Computed values

Ge2N2O (space group Cmc21), (010) surface, 5.8 Å film by GGA-PBEsol => mean distance to the nearest neighbour 1.758 Å, distance between the film's outermost nuclei 4.331 Å, shortest distance between two atoms 1.724 Å
In, (110) film, about 10 Å thick, with Ag for the outermost In by GGA-PBEsol => mean distance to the nearest neighbour 2.801 Å, height between the outermost atoms 6.792 Å, distance from a replaced site to the nearest atom of the rest of the film 2.801 Å
PbSn2O3 (space group #11), (010) slab, 7.9 Å thick layer by GGA-PBEsol => mean distance to the nearest neighbour 2.162 Å, distance between the film's outermost nuclei 5.836 Å, shortest distance between two atoms 2.120 Å
PtPdSi2 (space group #31), (010) slab, 5.5 Å thick layer by r²SCAN => mean distance to the nearest neighbour 2.396 Å, distance between the film's outermost nuclei 4.512 Å, shortest distance between two atoms 2.368 Å
FeNiTe2 (space group P-3m1), (11-20) surface, 7.8 Å film by GGA-PBEsol (remark: doubtful) => mean distance to the nearest neighbour 2.478 Å, distance between the film's outermost nuclei 7.796 Å, shortest distance between two atoms 2.467 Å
PbSnTe2, (110)-oriented slab, t_film ≈ 10 Å, surface ∥ parent {100}_cubic, outermost Sn → Ge by GGA-PBEsol => mean distance to the nearest neighbour 3.034 Å, height between the outermost atoms 6.297 Å, distance from a replaced site to the nearest atom of the rest of the film 2.820 Å
BN (space group #187), 2D sheet, 4 ML by rev-vdW-DF2 => mean distance to the nearest neighbour 1.450 Å, height between the outermost atoms 9.839 Å, mean spacing of the layers 3.280 Å
rocksalt CdO, (001) slab, 14.1 Å thick layer by r²SCAN => mean distance to the nearest neighbour 2.347 Å, distance between the film's outermost nuclei 11.77 Å, shortest distance between two atoms 2.337 Å
TiO2-II (space group #60), (100) slab, 9.1 Å thick layer by GGA-PBEsol => mean distance to the nearest neighbour 1.835 Å, distance between the film's outermost nuclei 8.846 Å, shortest distance between two atoms 1.767 Å
ScAl2P3 (space group #187), (11-20) slab, 7.2 Å thick layer by GGA-PBEsol => mean distance to the nearest neighbour 2.420 Å, distance between the film's outermost nuclei 6.418 Å, shortest distance between two atoms 2.373 Å
CdI2-type MnI2, 2D sheet, 1 ML by rev-vdW-DF2 (remark: not the ground state) => mean distance to the nearest neighbour 2.890 Å, height between the outermost atoms 3.320 Å, lattice constant a 4.098 Å
CdSnPSb (space group #160), (11-20) slab, 8.7 Å thick layer by GGA-PBE => mean distance to the nearest neighbour 2.592 Å, distance between the film's outermost nuclei 7.243 Å, shortest distance between two atoms 2.434 Å
SbInSeTe2 (space group #160), 2D sheet, 1 ML by PBE+D3(BJ) => mean distance to the nearest neighbour 2.930 Å, height between the outermost atoms 6.816 Å, lattice constant a 4.173 Å
TiTaC2 (space group #123), (110) slab, 13.3 Å thick layer by GGA-PBE => mean distance to the nearest neighbour 2.156 Å, distance between the film's outermost nuclei 11.14 Å, shortest distance between two atoms 2.073 Å
Cd2ZnS2Se (space group #119), (100) slab, 6.1 Å thick layer by GGA-PBEsol => mean distance to the nearest neighbour 2.415 Å, distance between the film's outermost nuclei 4.639 Å, shortest distance between two atoms 2.293 Å
MoSTe (space group R3m), sheet, 1 layer by PBE+D3(BJ) => mean distance to the nearest neighbour 2.519 Å, height between the outermost atoms 3.391 Å, lattice constant a 3.326 Å
CoPd (space group #59), (100) slab, 5.3 Å thick layer by GGA-PBEsol => mean distance to the nearest neighbour 2.414 Å, distance between the film's outermost nuclei 4.022 Å, shortest distance between two atoms 2.357 Å
ordered Cd0.5Zn0.5S (space group #160), (11-20) slab, 3.9 Å thick layer by GGA-PBEsol => mean distance to the nearest neighbour 2.295 Å, distance between the film's outermost nuclei 2.535 Å, shortest distance between two atoms 2.239 Å
WN (space group #186), (10-10) slab, 5.0 Å thick layer by GGA-PBEsol => mean distance to the nearest neighbour 1.909 Å, distance between the film's outermost nuclei 3.480 Å, shortest distance between two atoms 1.909 Å
NiAs-type MoN, (10-10) slab, 7.5 Å thick layer by GGA-PBEsol => mean distance to the nearest neighbour 2.106 Å, distance between the film's outermost nuclei 6.282 Å, shortest distance between two atoms 2.086 Å
WSSe (space group #160), 2D sheet, 5 ML by PBE+D3(BJ) => mean distance to the nearest neighbour 2.452 Å, height between the outermost atoms 28.06 Å, mean spacing of the layers 6.199 Å
PbGeAs2 (space group #8), 2D sheet, 1 ML by PBE+D3(BJ) => mean distance to the nearest neighbour 2.572 Å, height between the outermost atoms 5.608 Å, lattice constant a 3.967 Å, lattice constant b 23.24 Å
FeCo2 (space group #164), (0001) slab, 6.2 Å thick layer by GGA-PBE => mean distance to the nearest neighbour 2.491 Å, distance between the film's outermost nuclei 4.048 Å, shortest distance between two atoms 2.491 Å
In3P2As (space group #156), (11-20) slab, 6.3 Å thick layer by GGA-PBEsol => mean distance to the nearest neighbour 2.547 Å, distance between the film's outermost nuclei 4.860 Å, shortest distance between two atoms 2.512 Å